First-principles data

According to rev-vdW-DF2, Al(C2H5)3Cl* → Al(C2H5)3* + Cl* on D0₂₃-ZrAl3(110), Al-terminated (remark: this method puts whole depositions too far uphill) has a reaction energy with each species adsorbed separately of -0.49 eV.

According to TASK, an Al vacancy near the interface of pseudomorphic Al0.25Ga0.75N on GaN(0001) (1.0 Å into the Al0.25Ga0.75N from interface 2, the N face, (000-1), of GaN against Al0.25Ga0.75N, at a site bonded to 4 N) (remark: one site in one model; a broken-symmetry spin state; the same calculation in HSE06 missed its lab check) has an effective correlation energy U (negative for negative-U behavior), charge state 0 of 0.87 eV.

According to detailed balance with unit sticking on r2SCAN+rVV10//rev-vdW-DF2, RhCl(CO)2 on the (100) surface of rhodium (remark: the same calculation in rev-vdW-DF2 missed its lab check on binding energies; some starts fell apart, so it may be short-lived) has a lg(k_des/s⁻¹) at T = 200 °C of -30.3, a lg(k_des/s⁻¹) at T = 300 °C of -22.0 and a lg(k_des/s⁻¹) at T = 400 °C of -16.1.

At the LAK on r2SCAN geometries level, an O atom (bonded to 2 In and 2 Zn at 1.93 to 2.20 Å) in amorphous In-Ga-Zn oxide (In:Ga:Zn = 2:1:1) (defect-free, quenched sample 8) (remark: such values missed their lab check; a learned potential made the glass; the sign means little, as η is near 1) shows a nuclear quadrupole coupling constant C_Q of ¹⁷O of 0.65 MHz.